DFT results

At the r²SCAN level, a dilute solid solution of yttrium in W (space group Pm-3n, cubic) shows a heat of solution of Y on W's site of 2.75 eV, a heat of solution of Y on W's site at saturation of 2.75 eV and a change of volume by one atom of Y on W's site of 7.1 Å³.